DFT results

RPBE against the same mixture relaxed again gives Ba$_{9}$Ge$_{3}$N$_{10}$ in P6$_{3}$/m, hexagonal (compare: mixture) a RPBE reaction energy for formation from the competing phases of 88 meV/atom.